Compound	Case	Method	Remark	Result
t-Hf0.5Zr0.5O2 (101) slab in vacuum (P42/nmc, 5 cation layers)	hkl relative to a 3.6 Å × 3.6 Å × 5.2 Å cell, alternating Hf and Zr cation planes, each surface covered with 6 H2O per 45 Å² cell	r2SCAN+rVV10	not checked against measurements; some molecules are loosely bound and turn easily; sensitive to the arrangement of H	⟨dM–O⟩ for μ_3-O at the higher-E_vac surface 2.08 Å; mean Bader charge qB of oxygen with 3 cation neighbours at the face where the vacuum level is higher -1.29 e; ⟨dM–O⟩ for μ_4-O at the higher-E_vac surface 2.24 Å; mean Bader charge qB of oxygen with 4 cation neighbours at the face where the vacuum level is higher -1.33 e; mean bond distance of OH attached to 1 cation on the side with the higher vacuum level 2.13 Å; atoms-in-molecules (AIM) charge averaged over OH species bonded to 1 cation on the face with the higher-lying vacuum level -0.69 e
unsupported (110) nanosheet comprising 8 cationic layers of orthorhombic Pca21-HfO2	P ∥ c, 2 × (O → 2 F) per face, 36 Å² cell	r2SCAN+rVV10	not checked against measurements	average bond length d_avg of surface O coordinated to 3 metal atoms 2.07 Å; mean Bader charge of 3-coordinate oxygen at the surface -1.30 e
a free-standing (101) film of 8 cation layers cut from polar orthorhombic (Pca21) ZrO2	polar axis c, with 4 H2O taken up on each face and 1 × (H⁺ taken off on the positive face and H⁺ added on the negative face) per 37 Å² cell	r2SCAN+rVV10	not checked against measurements	⟨dM–O⟩ for μ_3-O at the negative polar surface 2.13 Å; mean atoms-in-molecules (AIM) charge per O atom bonded to 3 cations at the negative (P−) polar face -1.31 e; mean bond distance to the cation for 1-coordinate OH on the negatively polarised face 2.16 Å; mean net charge from Bader analysis of OH with 1 cation neighbour on the polarisation's negative face -0.68 e; d_avg(OH–cation) for 2-fold coordination at the negative polar surface 2.24 Å; average Bader charge qB of OH bridging 2 cations on the negatively polarised face -0.71 e